Computed values

DFT-PBEsol run on TiSiSb, (100)-oriented film, ≈9-Å-thick layer with the outermost Ti substituted by V, indices in the ordered crystal's lattice basis finished: net magnetic moment μ = 0.15 μ_B/atom
PET-OMAD-S (machine-learned potential) run on Y₃PtAl₃Si₂ (P6̄2m) finished: atomic volume = 18.9 Å³ per atom
DFT-r2SCAN run on In₂Al₂PSb₃ (Cm) finished: enthalpy of formation = -0.29 eV/atom
DFT-r2SCAN run on Hf₃Fe₈Ga (Cm), neutral Fe monovacancy (V_{Fe}) (site 3 of 4), 36-site supercell finished: mean radial displacement of the defect's first coordination shell (positive outward) = -0.060 Å, displacement d_max of the most displaced host atom = 0.117 Å
DFT-r2SCAN run on IrB (P-6m2), C substituting for B, 1 in 18 finished: unit-cell parameter a = 3.038 Å, cell parameter along the c axis = 2.691 Å, mean distance between the dopant and its 6 nearest neighbours = 2.182 Å, relative change in mean atomic volume = -0.012 %
DFT-PBEsol run on Nb₂In₅, (100)-oriented film, roughly 10 angstroms thick finished: unit-cell parameter a = 2.956 Å, unit-cell parameter b = 9.993 Å, average nearest-neighbor distance = 2.879 Å, thickness d from the bottommost to the topmost atom = 9.165 Å
DFT (LDA) run on InAlS3, Se substituting for S (site 1 of 3) in a sheet, 1 in 24 finished: ionization potential (IP) = 6.92 eV
r2SCAN+D3(BJ) run on 1T-TaS₂, Ta-site Zn (Zn_{Ta}), dopant: Zn, 11.1% finished: unit-cell parameter a = 3.404 Å, cell parameter along the c axis = 5.883 Å, mean distance between the dopant and its 6 nearest neighbours = 2.495 Å, relative change in mean atomic volume = 1.853 %
DFT-HSE06 run on ZrNiAuAl (P-6m2), Pd substituting for Ni, 1 in 8 finished: DOS near EF (about ±0.4 eV) = 0.335 states/eV per atom
DFT-HSE06 run on Ag₂SnSe₃ (Cmc2₁), (010) surface plane, film 7.3 angstroms in thickness finished: CBM depth below vacuum = 4.36 eV
vdW-DF-C09 run on LiIO₃ (P6₃), (101̄0) surface plane, film 18.7 angstroms in thickness finished: ionization potential (IP) = 6.34 eV
DFT-r2SCAN run on Hf6AuAs2 (P-62m), (10-10) surface, 12.8 Å film finished: surface energy γ = 1.74 J/m2
vdW-DF-cx run on Y₃Sb₂Te, (101̄0)-oriented film, ~11 Å thick ({211} of the parent cubic lattice) finished: work function φ = 3.34 eV
DFT-r2SCAN run on NbNiAs (Pnma), (001) surface, 10.8 Å film finished: surface energy γ = 1.83 J/m2
PET-MAD-S 1.6 (machine-learned potential) run on Hf2AlC MAX phase (P63/mmc) finished: K0 = 133 GPa
DFT-r2SCAN run on Mg₂Cd₃Se₂Te₃ (I4̄m2), (100) surface plane, film 8.9 angstroms in thickness finished: surface energy γ = 0.34 J/m2
LDA+U run on Ba₂TiSnO₆ (Amm2), neutral Cu interstitial (Cuᵢ), 30-site supercell (remark: doubtful) finished: net spin magnetic moment per cell = 0.000 Bohr magnetons, largest on-site spin moment = 0.000 Bohr magnetons
DFT (LDA) run on Ba11Sr3 (C2/m), Ca substituting for Sr (12-fold site), 1 in 6 finished: DOS near EF (about ±0.4 eV) = 1.822 states/eV per atom
DFT-r2SCAN run on BaAlSiF (P4/nmm), (100) surface plane, film 12.6 angstroms in thickness (remark: doubtful: the gap is so narrow that the bands may be crossed or inverted) finished: calculated band-gap energy = 0.06 eV
PET-OMAD-S (machine-learned potential) run on Sr₃Au₂Ge₂ (C2/m) finished: atomic volume = 27.0 Å³ per atom
r2SCAN+SOC run on BaAu3Ge (I4mm), (100) surface, 9.5 Å film (remark: doubtful: it includes the strain energy of another functional's geometry) finished: surface energy γ = 0.72 J/m2
MEAM (force field) run on Fe₈Co (I4/mmm) (remark: without LO-TO splitting) finished: top zone-centre optical mode = 281 cm^-1
DFT-PBEsol run on CaPtCuGa₂ (I4̄m2), (100) surface plane, film 4.1 angstroms in thickness finished: work function φ = 3.82 eV
DFT-HSE06 run on ZrTi2N3 (P-3m1), C substituting for N (site 2 of 4), 1 in 24 finished: DOS near EF (about ±0.4 eV) = 0.296 states/eV per atom